Simulation summary

## C [Fd-3m], Be on C's site next to a vacancy of C, charge -2, spin 1, about C3v symmetry, nucleus: Be with 3 C at 1.73 Å, part of the defect, 2.32 Å from the atom with the most spin
hybrid DFT (HSE06) results
principal ⁹Be hyperfine value (smallest in size): 5.58 MHz
principal ⁹Be hyperfine value (middle in size): 6.28 MHz
principal ⁹Be hyperfine value (largest in size): 6.28 MHz